First-principles data

## Cu native-oxide surrogate, Cu2O(100) with 5.6 bridging OH per square nanometer, reaction C4H9S* + H2O → BuSH + OH* at a full inhibitor layer of butanethiol (bound by BuSH + OH* → C4H9S* + H2O; 5.6 per nm²), lateral cell area 1.43 nm², under 10 Pa of gas
transition-state theory on ωB97M-V//r2SCAN+rVV10 results
remark: r2SCAN+rVV10 missed its lab check on layers' densities and losses
log10 of the net rate per site in s⁻¹ at 150 °C, ignoring competing reactions: -25.7
log10 of the net rate per site in s⁻¹ at 250 °C, ignoring competing reactions: -20.6
log10 of the net rate per site in s⁻¹ at 350 °C, ignoring competing reactions: -17.1
log10 of the net rate per site in s⁻¹ at 450 °C, ignoring competing reactions: -14.5

## amorphous SiO2 with 4.1 OH per nm², C atom (in a molecule with no bond to the surface; bonded to 3 H and C; one of 3 alike) of intact adsorbed NEt3, coverage 0.69 per nm²
r2SCAN+rVV10 results
remark: one small patch, and a learned potential made the glass; the surface is metastable, as it has a lower form; at best metastable, as a reacted form is lower
interatomic distance between bonded C and H atoms: 1.09 Å
length of the C–C bond: 1.52 Å
vertical distance above the highest heavy atom of the adsorbate-free surface: 1.6 Å

## the Σ17 (410)[001] symmetric tilt grain boundary in bcc Mo
r2SCAN meta-GGA results
remark: this method missed its lab check
grain boundary formation energy: 2.127 J/m2
excess volume divided by interface area, δV: 0.24 Å

## amorphous InGaZnO4, In atom (bonded to 6 O; 2.99 Å from the defect) at interstitial H (charge -1; as a hydroxyl; nearest metals Ga at 2.2 Å, Zn at 2.3 Å, Ga at 2.7 Å, Ga at 2.7 Å and In at 3.0 Å)
r2SCAN meta-GGA results
remark: such values missed their lab check, which had only other elements; a learned potential made the glass; metals trap two of the electrons, and in HSE06 such forms are almost never as stable as charge +1
¹¹⁵In NQCC (C_Q): 331 MHz
asymmetry parameter of the nuclear quadrupole interaction: 0.89